Computed values

IrSi [Pnma], interstitial O, another low site, O next to 2 Si and 1 Ir, 1.39 Å from the nearest ideal Si site by r2SCAN meta-GGA (remark: not checked against measurements) -> relative energy (above r2SCAN's most stable site, which has O next to 1 Si and 3 Ir; without zero-point energy) 0.02 eV
amorphous 1:1:2 indium-gallium-zinc oxide, O atom (bonded to 2 In and 2 Zn; 2.51 Å from the defect) at an O vacancy (charge +2; the missing O was bonded to 1 In and 3 Zn; nearest metals Zn at 2.0 Å, Zn at 2.0 Å, Zn at 2.3 Å, In at 2.4 Å and In at 3.3 Å) by r2SCAN meta-GGA (remark: not checked against measurements; a learned potential made the glass; includes a lasting rearrangement of the glass; without the cell's charged background, about 0.2 eV higher per unit of positive charge; with the core hole its sign may differ) -> initial-state O 1s binding-energy shift (relative to its element's mean in the defect-free film) 0.51 eV, initial-state O 1s binding-energy shift (relative to the same atom without the defect) 0.83 eV
gaseous W(CO)(N2)⁻, anion of: carbonyl(dinitrogen)tungsten by ωB97M-V//ωB97X-D3(BJ) (remark: spin-contaminated) -> ground-state spin multiplicity 2
isolated Y⁰–Pd⁰ atom pair, ΔE = E_pair − ΣE_atom, lowest electronic state identified by scalar-relativistic CCSD(T) (remark: not checked against measurements) -> interaction energy (1.5 Å apart) 15.17 eV, interaction energy (1.6 Å apart) 7.973 eV, interaction energy (1.8 Å apart) 0.581 eV, interaction energy (2 Å apart) -2.233 eV, interaction energy (2.2 Å apart) -3.120 eV